Computed values

Within HSE06 ΔSCF on r²SCAN geometries, interstitial Zn in InGaZnO4 (P2/m) (Ga and Zn ordered in rows, charge +2, on the In site with 6 O at 2.17 to 2.23 Å, atom: In with 4 O at 2.05 to 2.12 Å, 3 Zn at 2.47 to 2.95 Å and 1 Ga at 2.95 Å, part of the defect) (remark: such values missed their lab check, which had only other elements; metastable, as the same atoms form a lower defect) is found to have an In 3d XPS chemical shift vs. the mean of all indium sites in the defect-free crystal of 1.33 eV.